DFT results

Crystal, System, Theory, Remark, "log k (base 10, k in s⁻¹) for the surface reaction from the adsorbed state at 250 °C"
amorphous SiO2 surface with an OH density of 4.1 nm⁻², "reaction Ru(tmm)(CO)3 → Ru(tmm)(CO)2* + CO (Ru(tmm)(CO)3 = tricarbonyl(trimethylenemethane)ruthenium) at a full inhibitor layer of acetic acid (bound by AcOH + OH* → C2H3O2* + H2O; 3.4 per nm²), supercell area 1.45 nm², p_gas = 10 Pa", transition-state theory on rev-vdW-DF2//r²SCAN+rVV10, "not checked against measurements; from a constrained structure, not a true saddle; one patch of a glass that a learned potential made; the constraint may raise the top; the slab has a lower form; with estimated vibrations", -8.7
bare ruthenium(0001), "reaction [C6H17N2Si]* + Ru(EtCp)2 → EtCp* + [C6H17N2Si]Ru(EtCp)* (Ru(EtCp)2 = bis(ethylcyclopentadienyl)ruthenium) at a full inhibitor layer of bis(dimethylamino)dimethylsilane (bound by SiMe2(NMe2)2 → SiC6H17N2* + ½ H2; 1.9 per nm²), supercell area 1.57 nm², p_gas = 10 Pa", transition-state theory on optB88-vdW//r²SCAN+rVV10, "not checked against measurements; a structure isn't fully relaxed; from a constrained structure, not a true saddle; with estimated vibrations", -30.2
"amorphous Si3N4, surface groups: 4.3 NH2/nm² + 4.3 NH/nm²", "reaction Ru(tmm)(CO)3 → Ru(tmm)(CO)2* + CO (Ru(tmm)(CO)3 = tricarbonyl(trimethylenemethane)ruthenium) at a full inhibitor layer of 2,2,6,6-tetramethyl-3,5-heptanedione (enol) (bound by Hthd + NH2* → C11H19O2* + NH3; 1.7 per nm²), supercell area 1.16 nm², p_gas = 10 Pa", transition-state theory on HSE06-D3(BJ)//r²SCAN+rVV10, "not checked against measurements; from a constrained structure, not a true saddle; its edge-sharing tetrahedra may be unusually reactive; one patch of a glass that a learned potential made; the slab has a lower form; with estimated vibrations", -37.2
amorphous Al2O3 with 7.2 OH per nm², "reaction O-H* + Ru(dmbd)(CO)3 → O-Ru(CO)3(dmbd·H)* (Ru(dmbd)(CO)3 = tricarbonyl(2,3-dimethylbutadiene)ruthenium), 1.11 nm² cell, gas at 10 Pa", transition-state theory on ωB97M-V//r²SCAN+rVV10, r2SCAN+rVV10 missed its lab check on sticking probabilities; a lower path may exist; one patch of a glass that a learned potential made; the slab has a lower form; with estimated vibrations, -1.5
amorphous HfO2 with 6.7 OH per nm², "reaction Hf(NEtMe)4 → HfC12H32N4(H)* (in which the surface's O-H bond parts, with what it took from the surface in brackets; Hf(NEtMe)4 = tetrakis(ethylmethylamido)hafnium) at a full inhibitor layer of (dimethylamino)trimethylsilane (bound by SiMe3(NMe2) + H* → SiC3H9* + C2H7N; 2.5 per nm²), less one molecule per cell,, 1.19 nm² cell, gas at 10 Pa", transition-state theory on HSE06-D3(BJ)//r²SCAN+rVV10, not checked against measurements; crowded by its periodic images; one patch of a glass that a learned potential made; with estimated vibrations, 2.1
bare tungsten(110), "reaction HfCpCl3 → Hf(C5H5)Cl2* + Cl* (HfCpCl3 = trichloro(cyclopentadienyl)hafnium) at a full inhibitor layer of acetic acid (bound by AcOH → C2H3O2* + ½ H2; 7.4 per nm²), less one molecule per cell,, supercell area 1.48 nm², p_gas = 10 Pa", transition-state theory on rev-vdW-DF2//r²SCAN+rVV10, "not checked against measurements; its electronic state is in doubt; the inhibitors move aside, over an unknown barrier; with estimated vibrations", -12.8